Calculated properties

compound & system & functional & remark & Fermi level relative to the valence band maximum [eV] & blue shift of the absorption edge [eV] & electron conductivity effective mass [m₀] & intraband plasma frequency [eV] \\
\hline
Bi-doped Ge (Fd-3m, 3.4×10²⁰ cm⁻³, 0.781 at.% substitutional Bi) & non-SOC calculation, ordered array of neutral impurities, host at its undoped r2SCAN lattice constants, conduction band edge defined at L & TASK on r2SCAN geometries & the same calculation in HSE06 missed its lab check; the sampled k-points may miss some valleys & 1.026 & 0.341 & 0.157 & 1.73 \\